Relaxed structures from a DFT study of interstitial Be at the As core of the 90° Shockley partial in GaAs (F-43m)

They can include metastable forms and reference structures, such as a clean host or a free molecule. Learned potentials proposed many of the starting structures, and made any amorphous part.

The defect in the dipole's cell (As288BeGa288, charge +1, net moment 1 μB), relaxed in r2SCAN:
577
Lattice="19.6274 -19.6999 0.0151 21.968 19.6999 -0.0305 0 0 16.0337" pbc="T T T"
As 22.62 -13.533 0.006
As 10.982 -10.259 0.011
As 17.971 -10.252 0.005
As 24.88 -10.227 0.002
Ga 20.292 -9.433 0.006
As 20.333 -6.974 0.009
As 27.21 -6.976 0.006
Ga 29.515 -6.186 0.024
Ga 8.604 -6.125 0.01
Ga 15.707 -6.148 0.001
Ga 22.652 -6.148 0.009
As 8.516 -3.664 0.014
As 15.832 -3.691 0
As 22.78 -3.687 0.012
As 29.575 -3.726 0.018
Ga 3.827 -2.864 0.004
Ga 18.193 -2.875 0.008
Ga 25.105 -2.856 0.009
As 18.523 -0.43 0.008
Ga 1.13 0.422 0.007
Ga 20.849 0.418 -0.002
As 21.124 2.867 -0.001
As 14.341 3 -0.005
Ga 30.572 3.644 0.03
Ga 16.628 3.748 0.002
Ga 23.45 3.712 -0.007
As 30.591 6.123 -0.001
As 16.701 6.18 0.004
As 23.569 6.165 -0.005
Ga 18.996 6.983 -0.004
Ga 25.895 6.988 -0.01
Ga 32.936 6.952 -0.017
As 12.129 9.425 -0.006
As 19.028 9.425 -0.007
As 25.943 9.446 -0.011
Ga 14.437 10.187 0.009
Ga 21.321 10.263 -0.012
Ga 28.267 10.273 -0.011
As 14.425 12.618 0.032
As 21.294 12.716 -0.021
As 28.251 12.734 -0.018
Ga 23.593 13.546 -0.021
As 3.475 -0.412 0.063
Ga 7.909 0.419 0.064
Ga 31.896 -3.028 0.172
Ga 13.883 0.617 0.261
As 32.476 -0.631 0.6
Ga 11.624 0.615 1.328
As 34.759 -0.652 1.701
Ga 12.181 -6.065 1.943
As 12.242 -3.579 1.857
As 10.957 2.936 1.901
As 16.975 -16.83 2.002
Ga 19.28 -15.986 2.01
As 19.165 -13.535 2.009
As 26.043 -13.494 1.99
Ga 14.467 -12.755 2.006
Ga 21.471 -12.709 2.009
As 14.466 -10.272 2.004
As 21.443 -10.254 2.009
As 28.305 -10.241 1.995
Ga 30.61 -9.483 2.011
Ga 9.818 -9.401 2.02
Ga 16.801 -9.441 2.012
Ga 23.746 -9.421 2.011
As 30.608 -7.051 2.023
As 16.845 -6.972 2.019
As 23.785 -6.968 2.013
As 9.833 -6.908 2.011
Ga 19.183 -6.157 2.015
Ga 26.092 -6.151 2.011
As 5.035 -3.669 2.018
As 19.314 -3.696 2.023
As 26.202 -3.692 2.017
Ga 35.138 -3.072 1.967
Ga 21.655 -2.86 2.013
Ga 28.513 -2.893 2.031
Ga 14.679 -2.825 1.982
As 21.972 -0.411 1.997
As 28.849 -0.435 2.03
Ga 17.481 0.415 2.028
Ga 24.331 0.431 1.954
Ga 39.308 0.423 1.954
As 4.237 2.878 1.996
As 17.702 2.867 2.005
As 24.608 2.88 1.985
Ga 34.145 3.563 1.983
Ga 20.006 3.697 2.004
Ga 26.965 3.693 1.976
Ga 6.488 3.767 1.961
Ga 13.201 3.823 1.976
As 20.12 6.149 2.001
As 34.098 6.064 1.981
As 13.262 6.24 2.004
As 27.067 6.158 1.986
Ga 8.699 7.026 1.951
Ga 15.57 6.979 2.009
Ga 22.425 6.988 1.998
Ga 29.408 6.978 1.995
As 15.583 9.412 2.017
As 22.471 9.445 1.994
As 29.452 9.454 1.991
Ga 17.877 10.221 1.996
Ga 24.783 10.275 1.992
As 17.853 12.663 1.983
As 24.767 12.735 1.986
Ga 20.131 13.515 1.983
Ga 27.084 13.57 1.991
As 20.033 15.967 1.963
Ga 22.307 16.814 1.967
As 21.994 19.271 1.97
Ga 32.918 -6.345 2.074
Ga 7.354 -2.8 2.057
As 15.184 -0.408 2.064
Ga 4.655 0.433 2.058
As 31.681 2.84 2.089
As 32.903 -3.934 2.16
As 7.04 -0.343 2.199
Ga 31.125 0.459 2.302
As 11.756 -0.371 3.655
Ga 11.183 -2.766 3.914
As 38.134 -0.448 3.896
Ga 35.727 0.33 3.856
Ga 9.851 3.815 3.931
As 9.842 6.243 3.946
As 20.441 -16.822 4.01
Ga 22.73 -15.982 4.015
As 15.656 -13.575 4.007
As 22.622 -13.531 4.012
Ga 17.983 -12.734 4.012
Ga 24.912 -12.698 4.008
As 10.979 -10.28 4.02
As 17.965 -10.273 4.011
As 24.881 -10.248 4.011
Ga 13.3 -9.407 4.001
Ga 20.287 -9.445 4.013
Ga 27.178 -9.433 4.004
As 20.333 -6.986 4.014
As 27.197 -6.988 4.017
As 13.325 -6.915 3.982
Ga 29.503 -6.223 4.029
Ga 15.681 -6.124 4.02
Ga 22.649 -6.149 4.014
Ga 8.677 -6.015 4.02
As 29.555 -3.777 4.036
As 36.286 -3.817 3.983
As 15.777 -3.655 4.031
As 22.777 -3.693 4.016
As 8.703 -3.505 4.025
Ga 3.798 -2.879 4.01
Ga 18.158 -2.86 4.019
Ga 25.097 -2.861 4.019
As 3.464 -0.422 4.011
As 25.358 -0.406 3.999
Ga 1.145 0.426 3.987
Ga 20.847 0.419 4.021
Ga 27.661 0.454 3.974
As 35.386 2.774 3.965
As 14.278 2.874 3.961
As 21.133 2.868 4.004
As 28.086 2.885 4.013
As 7.57 3 3.988
Ga 16.574 3.684 4.004
Ga 23.461 3.708 3.996
Ga 30.466 3.715 4.042
Ga 37.728 3.664 3.972
As 16.677 6.135 4.011
As 23.582 6.167 3.997
As 30.556 6.168 4.028
Ga 32.928 6.923 3.994
Ga 12.133 7.025 4.005
Ga 18.978 6.955 4.004
Ga 25.908 6.999 3.992
As 19.015 9.404 3.999
As 12.13 9.451 4.009
As 25.963 9.465 3.992
Ga 14.445 10.188 4.031
Ga 21.31 10.247 3.998
Ga 28.293 10.305 3.997
As 21.282 12.701 3.99
As 28.308 12.787 3.989
Ga 16.713 13.445 3.992
Ga 23.581 13.532 3.987
As 23.472 15.986 3.976
Ga 18.887 16.802 3.96
As 18.498 -0.414 4.071
Ga 14.053 0.406 4.056
As 14.438 12.611 4.059
Ga 31.829 -2.992 4.151
As 32.296 -0.584 4.232
Ga 8.066 0.615 4.272
Ga 10.317 0.609 5.339
Ga 30.798 0.502 5.778
Ga 39.279 0.404 5.921
As 10.936 2.931 5.91
As 16.956 -16.843 6.005
Ga 19.268 -16 6.012
As 19.157 -13.545 6.016
As 26.044 -13.492 6.024
Ga 14.454 -12.775 6.009
Ga 21.466 -12.717 6.017
As 14.458 -10.289 5.999
As 21.437 -10.261 6.018
As 28.313 -10.242 6.004
Ga 16.795 -9.457 6.011
Ga 30.614 -9.465 6.026
Ga 9.813 -9.407 6.021
Ga 23.74 -9.426 6.012
As 16.844 -6.99 6.009
As 23.774 -6.973 6.02
As 30.621 -7.032 6.035
As 9.83 -6.914 6.021
Ga 19.18 -6.168 6.014
Ga 26.081 -6.158 6.021
Ga 12.176 -6.068 6.004
As 5.011 -3.698 6.006
As 19.309 -3.709 6.012
As 26.179 -3.702 6.035
As 12.23 -3.577 6.002
Ga 35.201 -3.053 6.015
Ga 21.645 -2.871 6.015
Ga 28.494 -2.932 6.037
Ga 7.319 -2.823 6.009
As 35.08 -0.613 5.994
As 28.638 -0.458 6.045
As 21.949 -0.421 6.019
Ga 4.489 0.429 6.041
Ga 24.26 0.445 6.008
As 4.234 2.886 6.006
As 17.684 2.859 6.013
As 24.58 2.889 6.013
Ga 34.156 3.511 5.998
Ga 13.226 3.723 5.973
Ga 20 3.683 6.008
Ga 26.922 3.726 6.013
Ga 6.496 3.769 6.016
As 34.083 6.026 5.997
As 20.116 6.14 6.008
As 13.252 6.168 5.992
As 27.049 6.18 6.011
Ga 8.706 7.018 5.965
Ga 15.553 6.956 6.016
Ga 22.425 6.976 6.004
Ga 29.391 6.99 6.035
As 15.579 9.394 6.032
As 22.468 9.433 6.001
As 29.445 9.461 6.012
Ga 17.876 10.207 6.005
Ga 24.78 10.26 5.998
As 17.856 12.649 5.998
As 24.757 12.718 5.99
Ga 20.13 13.518 5.993
Ga 27.072 13.546 5.988
As 20.029 15.975 5.977
Ga 22.307 16.821 5.98
As 22.006 19.281 5.959
Ga 32.924 -6.289 6.075
As 32.933 -3.861 6.129
Ga 14.639 -2.796 6.057
As 6.774 -0.407 6.092
Ga 17.317 0.416 6.073
As 31.631 2.798 6.065
As 14.923 -0.343 6.199
Be 33.03 -0.231 6.408
As 10.198 -0.395 7.653
Ga 10.827 -2.789 7.912
Ga 9.867 3.782 7.929
As 20.432 -16.826 8.018
Ga 22.721 -15.989 8.022
As 15.662 -13.555 8.016
As 22.622 -13.533 8.02
Ga 17.988 -12.722 8.019
Ga 24.903 -12.669 8.016
As 10.971 -10.283 8.023
As 17.961 -10.263 8.02
As 24.882 -10.226 8.018
Ga 13.304 -9.441 8.005
Ga 20.283 -9.44 8.02
Ga 27.185 -9.423 8.008
As 13.351 -6.963 7.986
As 20.32 -6.983 8.024
As 27.213 -6.974 8.021
Ga 15.699 -6.157 8.015
Ga 22.637 -6.155 8.023
Ga 29.52 -6.19 8.035
Ga 8.602 -6.125 8.026
As 36.293 -3.852 8.027
As 8.514 -3.665 8.028
As 15.825 -3.698 8.014
As 22.75 -3.697 8.028
As 29.601 -3.731 8.047
Ga 3.825 -2.867 8.022
Ga 18.185 -2.881 8.022
Ga 25.063 -2.861 8.029
As 38.327 -0.453 7.994
As 18.512 -0.435 8.022
As 25.316 -0.405 8.031
Ga 1.132 0.42 8.027
Ga 20.831 0.419 8.013
Ga 36.04 0.356 7.975
Ga 27.612 0.47 8.037
As 35.423 2.768 8.004
As 7.624 2.889 7.997
As 21.12 2.866 8.019
As 28.059 2.885 8.03
As 14.346 2.999 8.011
Ga 16.633 3.745 8.017
Ga 23.445 3.711 8.024
Ga 37.736 3.689 7.983
As 30.557 6.11 8.035
As 9.836 6.214 7.963
As 16.705 6.178 8.021
As 23.567 6.165 8.016
Ga 32.911 6.919 8
Ga 12.135 6.989 7.993
Ga 19 6.982 8.014
Ga 25.892 6.989 8.022
As 12.134 9.419 8.001
As 19.028 9.425 8.014
As 25.94 9.447 8.011
Ga 14.435 10.199 8.036
Ga 21.322 10.259 8.006
Ga 28.266 10.267 8.019
As 21.293 12.713 7.999
As 28.25 12.73 8.003
Ga 16.719 13.419 8.013
Ga 23.593 13.542 7.997
As 23.492 15.998 7.986
Ga 18.896 16.78 7.999
As 3.476 -0.414 8.081
Ga 7.907 0.416 8.075
Ga 30.454 3.631 8.087
As 14.422 12.635 8.07
Ga 31.921 -3.017 8.185
Ga 13.888 0.615 8.277
As 32.477 -0.612 8.568
Ga 11.628 0.615 9.336
As 34.741 -0.646 9.762
As 12.24 -3.581 9.871
As 10.959 2.934 9.915
As 16.978 -16.825 10.013
Ga 19.282 -15.984 10.021
As 19.165 -13.534 10.021
As 26.043 -13.498 10.005
Ga 14.46 -12.76 10.023
Ga 21.471 -12.711 10.021
As 14.461 -10.277 10.018
As 21.438 -10.258 10.022
As 28.307 -10.248 10.007
Ga 30.618 -9.501 10.017
Ga 9.814 -9.407 10.034
Ga 16.796 -9.445 10.027
Ga 23.741 -9.428 10.024
As 30.615 -7.074 10.024
As 16.838 -6.976 10.035
As 23.772 -6.977 10.025
As 9.832 -6.912 10.024
Ga 19.174 -6.162 10.031
Ga 26.078 -6.167 10.022
Ga 12.179 -6.068 9.956
As 5.036 -3.668 10.034
As 19.297 -3.702 10.041
As 26.169 -3.71 10.022
Ga 35.135 -3.056 10.011
Ga 21.631 -2.866 10.034
Ga 28.473 -2.919 10.031
Ga 14.678 -2.826 9.999
As 28.739 -0.459 9.969
As 21.895 -0.413 10.043
Ga 24.216 0.442 10.032
Ga 39.344 0.432 10.006
As 4.237 2.877 10.011
As 17.702 2.863 10.023
As 24.583 2.883 10.033
Ga 34.139 3.556 9.997
Ga 20.005 3.693 10.027
Ga 6.488 3.764 9.975
Ga 13.203 3.823 9.99
As 20.12 6.146 10.02
As 34.088 6.056 9.996
As 13.263 6.24 10.019
As 27.057 6.168 10.031
Ga 8.7 7.021 9.964
Ga 15.571 6.978 10.025
Ga 22.425 6.987 10.022
As 15.584 9.411 10.035
As 22.471 9.443 10.014
As 29.453 9.436 10.022
Ga 17.88 10.217 10.024
Ga 24.783 10.276 10.014
As 17.857 12.658 10.026
As 24.768 12.735 10.005
Ga 20.136 13.51 10.008
Ga 27.084 13.571 10.009
As 20.043 15.963 10
Ga 22.316 16.811 9.994
As 22.019 19.27 10.006
Ga 32.905 -6.307 10.112
Ga 7.355 -2.8 10.073
As 15.186 -0.409 10.082
Ga 4.657 0.432 10.073
Ga 17.482 0.411 10.05
As 31.674 2.777 10.09
Ga 26.942 3.71 10.057
Ga 29.411 6.952 10.052
As 32.878 -3.877 10.219
As 7.041 -0.344 10.214
Ga 31.017 0.397 10.32
As 11.752 -0.369 11.668
Ga 11.184 -2.766 11.93
As 38.117 -0.438 11.918
Ga 35.733 0.406 11.865
Ga 9.852 3.813 11.945
As 20.439 -16.822 12.027
Ga 22.728 -15.986 12.03
As 15.672 -13.549 12.022
As 22.615 -13.538 12.027
Ga 17.995 -12.721 12.025
Ga 24.906 -12.713 12.023
As 10.979 -10.273 12.032
As 17.97 -10.263 12.026
As 24.866 -10.268 12.026
Ga 27.161 -9.469 12.017
Ga 13.303 -9.401 12.015
Ga 20.29 -9.442 12.027
As 20.33 -6.985 12.029
As 27.163 -7.036 12.026
As 13.325 -6.91 11.997
Ga 29.473 -6.325 12.027
Ga 22.644 -6.153 12.029
Ga 15.681 -6.121 12.037
Ga 8.678 -6.016 12.035
As 29.469 -3.909 12.016
As 36.265 -3.783 12.033
As 22.764 -3.698 12.029
As 8.705 -3.505 12.04
Ga 3.806 -2.877 12.029
Ga 18.155 -2.86 12.044
Ga 25.078 -2.868 12.026
As 3.476 -0.421 12.035
As 25.34 -0.415 12.016
Ga 1.161 0.429 12.017
Ga 27.652 0.403 11.957
As 28.126 2.835 12.043
As 35.412 2.845 11.985
As 14.275 2.874 11.979
As 21.126 2.868 12.035
As 7.57 3 12.004
Ga 16.573 3.68 12.021
Ga 23.451 3.715 12.035
Ga 37.751 3.693 11.98
As 16.676 6.131 12.026
As 9.841 6.242 11.962
As 23.578 6.173 12.025
Ga 18.977 6.95 12.024
Ga 32.931 6.933 12.01
Ga 12.133 7.024 12.021
Ga 25.904 7.007 12.028
As 12.129 9.45 12.027
As 19.018 9.397 12.022
As 25.962 9.472 12.017
Ga 14.443 10.189 12.045
Ga 21.312 10.245 12.018
Ga 28.295 10.307 12.016
As 21.288 12.699 12.011
As 28.309 12.788 12.006
Ga 16.704 13.467 12.024
Ga 23.585 13.532 12.007
As 23.481 15.986 11.999
Ga 18.877 16.81 11.984
As 15.774 -3.653 12.051
As 18.483 -0.414 12.106
Ga 14.051 0.406 12.072
Ga 20.824 0.421 12.075
Ga 30.553 3.6 12.112
As 30.585 6.091 12.067
As 14.434 12.617 12.076
Ga 31.687 -3.041 12.214
Ga 8.066 0.615 12.287
As 31.177 -0.63 12.684
Ga 10.319 0.61 13.357
As 28.901 -0.603 13.799
As 34.823 -0.486 13.902
Ga 39.272 0.417 13.938
As 10.935 2.933 13.928
As 16.959 -16.83 14.02
Ga 19.271 -15.995 14.029
As 19.159 -13.541 14.033
As 26.041 -13.495 14.042
Ga 14.505 -12.709 14.026
Ga 21.466 -12.719 14.034
As 21.433 -10.264 14.035
As 14.485 -10.241 14.017
As 28.309 -10.249 14.022
Ga 30.612 -9.473 14.048
Ga 9.816 -9.403 14.036
Ga 16.817 -9.429 14.029
Ga 23.735 -9.436 14.029
As 16.858 -6.969 14.027
As 23.764 -6.986 14.035
As 9.832 -6.911 14.038
Ga 19.193 -6.155 14.034
Ga 26.069 -6.19 14.033
Ga 12.178 -6.066 14.021
As 5.016 -3.695 14.024
As 19.321 -3.7 14.033
As 26.145 -3.742 14.036
As 12.23 -3.576 14.019
Ga 28.447 -3.006 14.004
Ga 35.1 -2.954 14.009
Ga 21.659 -2.865 14.039
Ga 7.325 -2.823 14.026
Ga 24.308 0.439 14.041
As 4.232 2.887 14.024
As 17.677 2.859 14.034
As 24.603 2.886 14.032
Ga 13.224 3.725 13.99
Ga 19.992 3.685 14.031
Ga 26.959 3.704 14.019
Ga 34.23 3.68 14.029
Ga 6.495 3.768 14.034
As 20.113 6.14 14.028
As 34.151 6.144 14.011
As 13.249 6.171 14.012
As 27.064 6.165 14.026
Ga 8.705 7.014 13.984
Ga 15.553 6.951 14.029
Ga 22.419 6.981 14.024
Ga 29.408 6.978 14.039
As 15.58 9.388 14.041
As 22.468 9.436 14.021
As 29.452 9.453 14.022
Ga 17.874 10.208 14.02
Ga 24.779 10.267 14.017
As 17.857 12.652 14.011
As 24.761 12.723 14.01
Ga 20.131 13.522 14.008
Ga 27.075 13.551 14.004
As 20.032 15.98 13.991
Ga 22.309 16.825 13.996
As 22 19.284 13.974
As 30.609 -7.043 14.056
Ga 32.911 -6.294 14.086
As 32.883 -3.86 14.144
Ga 14.639 -2.795 14.077
As 6.783 -0.407 14.112
As 21.981 -0.417 14.05
Ga 4.497 0.433 14.063
Ga 17.307 0.417 14.102
As 31.901 2.816 14.123
As 14.915 -0.342 14.22
Ga 32.583 0.431 14.372
As 10.201 -0.395 15.674
Ga 10.83 -2.79 15.931
Ga 35.954 0.38 15.873
Ga 9.866 3.783 15.948
As 20.43 -16.824 16.037
Ga 22.72 -15.988 16.041
As 15.677 -13.539 16.035
Ga 17.998 -12.713 16.04
Ga 24.902 -12.669 16.034
Ga 13.316 -9.424 16.026
Ga 27.184 -9.424 16.026
As 13.358 -6.95 16.005
As 36.262 -3.814 15.985
As 25.524 -0.414 15.982
As 38.252 -0.446 15.97
Ga 27.927 0.428 15.971
As 35.44 2.813 16.014
As 7.622 2.891 16.016
As 28.173 2.872 15.998
Ga 37.753 3.702 16.009
As 9.834 6.216 15.984
Ga 12.132 6.993 16.015
Ga 16.706 13.445 16.005
As 23.493 16.001 16
Ga 18.876 16.79 15.994
